First-principles data

Within CCSD(T) with measured sublimation enthalpies, the reaction Ru(tmm)(CO)3(g) + 2 O3(g) → Ru(s) + 2 CO2(g) + 5 CO(g) + 3 H2(g) (tmm: trimethylenemethane) is found to have a reaction enthalpy at 298 K of -12.91 eV.
Within CCSD(T) with measured sublimation enthalpies, MoCl5(g) + 5/2 CH3OH(g) → Mo(s) + 5/2 HCHO(g) + 5 HCl(g) is found to have a reaction enthalpy at 298 K of 1.39 eV.
the reaction RhF6(g) + 3/2 SiH4(g) → Rh(s) + 3/2 SiF4(g) + 3 H2(g) was studied in ωB97M-V with measured sublimation enthalpies (remark: this method missed its lab check), where its reaction enthalpy at 298 K equals -18.61 eV.
Within ωB97M-V with measured sublimation enthalpies, the reaction Ir(EtCp)(cod)(g) + 9/4 CH3OH(g) → Ir(s) + 15/2 C2H4(g) + 9/4 CO(g) (cod: 1,5-cyclooctadiene) (remark: this method missed its lab check) is found to have a reaction enthalpy at 298 K of 4.75 eV.